Calculated properties

| formula | case | functional | remark | integrated IR absorption intensity per cell, polarised along the surface normal [km/mol] |
|---|---|---|---|---|
| hydroxylated (101) face of α-cristobalite SiO$_2$ with 4.9 OH nm⁻² present as single silanols | band of the rock of CH3 bonded to C (the highest in wavenumber of 3 such; 4 modes per cell) at the reacting site after the step O-H* + Mo(NtBu)2(NMe2)2 → O-Mo(NtBu)2(NMe2)* + HNMe2, computational cell 1.6 nm² in area | rev-vdW-DF2 | not checked against measurements; the product may have lower forms | 18 |